Calculated properties

| formula | system | functional | remark | shift of the top interface's electron barrier from the stoichiometric interface's [eV] |
|---|---|---|---|---|
| wurtzite-phase Al0.67Sc0.33N (0001) layer between two grounded Ti-terminated TiN (111) contacts | 8 cation planes thick, ordered alloy with zigzag chains of the rarer cation, rock-salt TiN strained to fit the film, single domain, with 1/3 F added for each outermost cation at its top interface, polarized toward the top interface | r2SCAN+rVV10 | not checked against measurements; the electrode is strained by up to 5.6% | -0.50 |
| orthorhombic (Pca2_1) HfO2(111) ferroelectric capacitor with Ru(0001) electrodes at zero bias | 6 cation planes thick, hcp Ru strained to fit the film, abrupt single-domain model, polarization counted from cubic fluorite, with 1/2 O removed for each outermost cation at its top interface, polarized toward the top interface | LDA on r2SCAN+rVV10 geometries | not checked against measurements | -0.44 |
| Pt(111)/wz-AlN(0001)/Pt(111) heterostructure under short-circuit conditions | 8 cation planes thick, fcc Pt strained to fit the film, single domain, with 1/3 O added for each outermost cation at its top interface, polarized toward the top interface | LDA on r2SCAN+rVV10 geometries | not checked against measurements; an electrode reconstructed; an interface reacted; an electrode reconstructed in the reference capacitor | -1.20 |
| orthorhombic (Pca2_1) Hf0.5Zr0.5O2(001) ferroelectric capacitor with W(110) electrodes at zero bias | 8 cation planes thick, ordered alloy, bcc W strained to fit the film, abrupt single-domain model, polarization counted from cubic fluorite, with 1/2 O removed and 1/2 F added for each outermost cation at its top interface, polarized toward the top interface | LDA on r2SCAN+rVV10 geometries | not checked against measurements | -0.13 |
| orthorhombic (Pca2_1) ZrO2(001) ferroelectric capacitor with Mo(110) electrodes at zero bias | 8 cation planes thick, bcc Mo strained to fit the film, abrupt single-domain model, polarization counted from cubic fluorite, with 1/2 O added and 1/2 H added for each outermost cation at its top interface, polarized toward the top interface | r2SCAN+rVV10 | not checked against measurements | -0.06 |